Calculated properties

Ta2Rh2In (space group No. 139) / DFT (PBEsol) / bulk modulus 185 GPa
Ga2AlP3 (space group No. 156) / TASK / calculated band gap 2.45 eV
Hf3Fe2CoPt6 (space group No. 12) / r2SCAN+rVV10 / net magnetic moment 0.44 μB/atom
In3Ga4SbAs6 (space group No. 8) / DFT (PBEsol) / lowest optical phonon at the zone centre (negative if imaginary) 34.00 cm⁻¹